Computed values

compound; symmetry; method; U atomic magnetic moment μ(U) [μ_B]
UBaTe₄; C2/m, #12; r2SCAN+rVV10; 2.35